Simulation summary

Compound & System & Method & Remark & Result \\
\hline
amorphous In-Ga-Zn oxide (In:Ga:Zn = 2:2:1) & Zn atom (bonded to 5 O; 2.79 Å from the defect) at interstitial H (charge +1; as a hydroxyl; nearest metals Zn at 2.4 Å, In at 2.6 Å, In at 2.7 Å, Zn at 2.8 Å and Ga at 2.9 Å) & r2SCAN & such values missed their lab check; a learned potential made the glass & C_Q(⁶⁷Zn) -13.9 MHz; EFG tensor asymmetry 0.79 \\
amorphous InGaZnO4 of low density (5.24 g/cm³) & Zn atom (bonded to 4 O at 1.90 to 2.21 Å), defect-free, quenched sample 1 & HSE06 on r²SCAN geometries & such values missed their lab check; a learned potential made the glass; the sign means little, as η is near 1 & C_Q(⁶⁷Zn) 26.4 MHz \\
amorphous In-Zn-O with In:Zn = 1:5 & Zn atom (neighbours O at 1.89, 1.96 and 2.00 Å; H at 1.71 Å; nearest metal Zn at 2.77 Å; 1.71 Å from the defect) at an O vacancy holding one H (charge +1; as H on metal; the missing O was bonded to 1 In and 3 Zn; nearest metals Zn at 1.9 Å, Zn at 2.0 Å, In at 2.4 Å, Zn at 2.8 Å and Zn at 3.1 Å) & HSE06 on r²SCAN geometries & such values missed their lab check; a learned potential made the glass & C_Q(⁶⁷Zn) -15.0 MHz; EFG tensor asymmetry 0.64 \\
amorphous phase of In-Ga-Zn-O with 3:1:1 cation stoichiometry & Zn atom (bonded to 4 O; 3.78 Å from the defect) at interstitial H (charge -1; as a hydroxyl; nearest metals Zn at 2.3 Å, Zn at 2.4 Å, Ga at 2.5 Å, Ga at 2.6 Å and In at 2.6 Å) & r2SCAN & such values missed their lab check; a learned potential made the glass; it may ionize in a larger cell; metals trap two of the electrons, and in HSE06 such forms are almost never as stable as charge +1 & C_Q(⁶⁷Zn) 9.3 MHz; EFG tensor asymmetry 0.64 \\
amorphous phase of In-Ga-Zn-O with 1:3:6 cation stoichiometry & Zn atom (bonded to 4 O; to 5 O without the defect; 2.38 Å from the defect) at an O vacancy holding two H (charge +2; as one H on metal and a hydroxyl; the missing O was bonded to 1 Ga and 3 Zn; nearest metals Ga at 1.7 Å, Zn at 2.0 Å, Zn at 2.1 Å, Zn at 2.4 Å and Ga at 3.3 Å) & LAK on r²SCAN geometries & such values missed their lab check; a learned potential made the glass; includes a lasting rearrangement of the glass & C_Q(⁶⁷Zn) -15.2 MHz \\
amorphous phase of In-Ga-Zn-O with 1:2:1 cation stoichiometry & Zn atom (bonded to 4 O; 2.79 Å from the defect) at interstitial H (charge +1; as a hydroxyl; nearest metals Ga at 2.4 Å, Ga at 2.4 Å, Zn at 2.4 Å, Ga at 2.7 Å and Zn at 2.8 Å) & HSE06 on r²SCAN geometries & such values missed their lab check; a learned potential made the glass & C_Q(⁶⁷Zn) -15.1 MHz \\
amorphous Ga-Zn-O with Ga:Zn = 1:2 & Zn atom (bonded to 5 O at 1.97 to 2.45 Å), quenched structure 2, no defects & LAK on r²SCAN geometries & such values missed their lab check; a learned potential made the glass & C_Q(⁶⁷Zn) 28.6 MHz \\
amorphous phase of In-Ga-Zn-O with 2:1:3 cation stoichiometry & Zn atom (bonded to 4 O at 1.98 to 2.06 Å), quenched structure 1, no defects & r2SCAN & such values missed their lab check; a learned potential made the glass & C_Q(⁶⁷Zn) 13.4 MHz; EFG tensor asymmetry 0.79 \\
amorphous phase of In-Ga-Zn-O with 1:3:2 cation stoichiometry & Zn atom (bonded to 5 O; 3.31 Å from the defect) at an O vacancy (charge +2; the missing O was bonded to 1 In and 3 Ga; nearest metals Ga at 2.2 Å, In at 2.3 Å, Ga at 2.5 Å, Ga at 2.6 Å and Ga at 3.0 Å) & HSE06 on r²SCAN geometries & such values missed their lab check; a learned potential made the glass & C_Q(⁶⁷Zn) -19.0 MHz \\
amorphous In-Zn-O with In:Zn = 1:3 & Zn atom (bonded to 4 O; 2.41 Å from the defect) at interstitial H (charge +1; as a hydroxyl; nearest metals Zn at 2.3 Å, Zn at 2.4 Å, Zn at 2.5 Å, Zn at 2.6 Å and Zn at 2.7 Å) & r2SCAN & such values missed their lab check; a learned potential made the glass & C_Q(⁶⁷Zn) 21.9 MHz; EFG tensor asymmetry 0.36 \\
amorphous Ga-Zn-O with Ga:Zn = 1:5 & Zn atom (bonded to 4 O at 1.90 to 2.10 Å), quenched structure 1, no defects & r2SCAN & such values missed their lab check; a learned potential made the glass & C_Q(⁶⁷Zn) 37.9 MHz; EFG tensor asymmetry 0.52 \\
amorphous In-Zn-O with In:Zn = 1:2 & Zn atom (bonded to 4 O at 1.95 to 2.13 Å), quenched structure 1, no defects & HSE06 on r²SCAN geometries & such values missed their lab check; a learned potential made the glass & C_Q(⁶⁷Zn) 23.1 MHz \\